Simulation summary

Formula	System	Method	Remark	Result
Ge(110) capped by a monolayer of F, one on each topmost Ge	etch step (*Ge)GeF3 + H(g) → *Ge• + GeHF3(g) (H• breaking the last Ge-Ge back bond; once the site has reacted with 2 F2), 1.36 nm² surface cell	transition-state theory on RPBE//r2SCAN+rVV10	r2SCAN+rVV10 missed its lab check on barriers; a barrierless path may exist; semilocal DFT tends to lower or remove radicals' barriers	log10(rate/s⁻¹) per free site, from the gas at 1 Torr and 25 °C -4.4; log10(rate/s⁻¹) per free site, from the gas at 1 Torr and 250 °C -0.3; log10(rate/s⁻¹) per free site, from the gas at 1 Torr and 600 °C 1.9
α-quartz SiO2(10-10) with 7.6 vicinal silanols per nm²	etch step (*O)3SiF + HCl(g) → (*O)2SiClF + *OH (HCl breaking the Si-O back bond), 1.31 nm² surface cell	transition-state theory on RPBE//r2SCAN+rVV10	r2SCAN+rVV10 missed its lab check on barriers	log10(r/s⁻¹) for barrier crossing per vacant site from the gas at 1 Torr and 25 °C -41.3; log10(r/s⁻¹) for barrier crossing per vacant site from the gas at 1 Torr and 250 °C -22.8; log10(r/s⁻¹) for barrier crossing per vacant site from the gas at 1 Torr and 600 °C -12.8
hydrogen-passivated (2×1) reconstruction of the germanium (001) surface, outside the reaction site	reaction SiHCl3(g) → SiHCl2* + Cl* (dissociative adsorption; SiHCl2 goes to the Ge atom and Cl to the Sn atom) at neighbouring atoms of two dimers in one row (bare Ge and bare Sn), 2.56 nm² surface cell	transition-state theory on r2SCAN+rVV10	this method missed its lab check on barriers	log10(rate/s⁻¹) per free site from the gas at 1 Torr, 300 °C 0.8; log10(rate/s⁻¹) per free site from the gas at 1 Torr, 400 °C 0.9; log10(rate/s⁻¹) per free site from the gas at 1 Torr, 500 °C 0.9; log10[k(300 °C)/s⁻¹], starting from the adsorbed state 8.2; log10[k(400 °C)/s⁻¹], starting from the adsorbed state 8.7; log10[k(500 °C)/s⁻¹], starting from the adsorbed state 9.1
Si(100)-(2×1):F with one F per dimer atom	etch step (*Si)2(*SiF)Si• + SF4(g) → (*Si)2(*SiF)SiF + SF3(g) (the dangling bond taking F from SF4), 1.18 nm² surface cell	transition-state theory on HSE06-D3(BJ)//r2SCAN+rVV10 with a ωB97M-V cluster correction	r2SCAN+rVV10 missed its lab check on barriers; semilocal DFT tends to lower or remove radicals' barriers	log10(r/s⁻¹) for barrier crossing per vacant site from the gas at 1 Torr and 25 °C -0.9; log10(r/s⁻¹) for barrier crossing per vacant site from the gas at 1 Torr and 250 °C 0.5; log10(r/s⁻¹) for barrier crossing per vacant site from the gas at 1 Torr and 600 °C 1.4; log base 10 of the per-second reaction rate constant of the adsorbed species at 25 °C 9.4
hydroxylated α-Al2O3(0001), with 15.3 bridging OH per nm²	reaction O-H* + GeH4 → O-GeH3* + H2 (first ligand exchange), 1.37 nm² supercell	transition-state theory on RPBE//r2SCAN+rVV10	r2SCAN+rVV10 missed its lab check on barriers	log10(r/s⁻¹) per free site from the gas at 1 Torr and 100 °C -31.8; log10(r/s⁻¹) per free site from the gas at 1 Torr and 200 °C -24.7; log10(r/s⁻¹) per free site from the gas at 1 Torr and 300 °C -20.0; log10(r/s⁻¹) per free site from the gas at 1 Torr and 400 °C -16.7
pristine GaAs(110)	etch step SOCl2(g) → Cl (on 1 Ga) + SOCl (on 1 As) (SOCl2 breaking its S-Cl bond), 1.35 nm² surface cell	transition-state theory on rev-vdW-DF2//r2SCAN+rVV10	not checked against measurements; a lower path may exist	log10(r/s⁻¹) for barrier crossing per vacant site from the gas at 1 Torr and 600 °C 3.5; log base 10 of the per-second reaction rate constant of the adsorbed species at 25 °C 11.7; log base 10 of the per-second reaction rate constant of the adsorbed species at 250 °C 12.0; log base 10 of the per-second reaction rate constant of the adsorbed species at 600 °C 12.2
β-Si3N4(0001) with 6.0 Si-H and 6.0 NH per nm²	etch step (*N)2(*NH)SiH + HCl(g) → (*N)(*NH)SiHCl + *NH (HCl breaking the Si-N back bond (to *N)), 1.50 nm² cell	transition-state theory on HSE06-D3(BJ)//r2SCAN+rVV10 with a CCSD(T) cluster correction	r2SCAN+rVV10 missed its lab check on barriers	log10(r/s⁻¹) for barrier crossing per vacant site from the gas at 1 Torr and 25 °C -17.7; log10(r/s⁻¹) for barrier crossing per vacant site from the gas at 1 Torr and 250 °C -9.1; log10(r/s⁻¹) for barrier crossing per vacant site from the gas at 1 Torr and 600 °C -4.4; log base 10 of the per-second reaction rate constant of the adsorbed species at 25 °C -12.1; log base 10 of the per-second reaction rate constant of the adsorbed species at 250 °C -1.8; log base 10 of the per-second reaction rate constant of the adsorbed species at 600 °C 3.7
hydroxylated wurtzite ZnO(10-10), with 3.0 terminal OH, 3.0 bridging OH and 3.0 H2O per nm²	reaction O-H* + GaMe3 → O-GaMe2* + CH4 (first ligand exchange), 1.34 nm² cell	transition-state theory on RPBE//r2SCAN+rVV10	r2SCAN+rVV10 missed its lab check on barriers	log10(rate/s⁻¹) per free site from the gas at 1 Torr, 100 °C -10.0; log10(rate/s⁻¹) per free site from the gas at 1 Torr, 200 °C -7.9; log10(rate/s⁻¹) per free site from the gas at 1 Torr, 300 °C -6.4; log10(rate/s⁻¹) per free site from the gas at 1 Torr, 400 °C -5.4
Si0.5Ge0.5(100)-2×1 with one Cl saturating the dangling bond of each dimer atom	etch step (*Ge)GeCl3 + H(g) → *Ge• + GeHCl3(g) (H• breaking the last Ge-Ge back bond; once the site has reacted with 2 Cl2), at a site with one Ge that starts bonded to Cl at 2.17, Cl at 2.17, Cl at 2.19 and Ge at 2.57 Å, whose 2.57 Å bond breaks, 1.22 nm² cell	transition-state theory on rev-vdW-DF2//r2SCAN+rVV10	r2SCAN+rVV10 missed its lab check on barriers; a lower path may exist; includes the strain of a crowded layer; one random arrangement of the alloy; semilocal DFT tends to lower or remove radicals' barriers	log10(r/s⁻¹) for barrier crossing per vacant site from the gas at 1 Torr and 25 °C 2.8; log10(r/s⁻¹) for barrier crossing per vacant site from the gas at 1 Torr and 250 °C 3.7; log10(r/s⁻¹) for barrier crossing per vacant site from the gas at 1 Torr and 600 °C 4.3
bare InSb(110)	reaction SiH4(g) → SiH3* + H* (dissociative adsorption; SiH3 goes to the Sb atom and H to the In atom) at two bonded surface atoms (bare In and bare Sb), 1.80 nm² surface cell	transition-state theory on HSE06-D3(BJ)//r2SCAN+rVV10	r2SCAN+rVV10 missed its lab check on barriers	log10(rate/s⁻¹) per free site from the gas at 1 Torr, 300 °C -5.2; log10(rate/s⁻¹) per free site from the gas at 1 Torr, 400 °C -3.9; log10(rate/s⁻¹) per free site from the gas at 1 Torr, 500 °C -3.0; log10[k(300 °C)/s⁻¹], starting from the adsorbed state 0.6; log10[k(400 °C)/s⁻¹], starting from the adsorbed state 2.2; log10[k(500 °C)/s⁻¹], starting from the adsorbed state 3.4
InP(001)-2×4 mixed-dimer surface, clean	reaction Bi(CH3)3(g) → Bi(CH3)2* + CH3* (dissociative adsorption; Bi(CH3)2 goes to the In atom and CH3 to the P atom) at the two atoms of one dimer (bare In and bare P), 2.77 nm² supercell	transition-state theory on RPBE//r2SCAN+rVV10	r2SCAN+rVV10 missed its lab check on barriers	log10(r/s⁻¹) per free site from the gas at 1 Torr and 400 °C -13.6; log10(r/s⁻¹) per free site from the gas at 1 Torr and 550 °C -10.8; log10(r/s⁻¹) per free site from the gas at 1 Torr and 700 °C -8.8